Calculated properties

YIr3B (yttrium iridium boride) (Pc, No. 7)
functional: DFT-r2SCAN
atomic volume: 15.1 Å^3/atom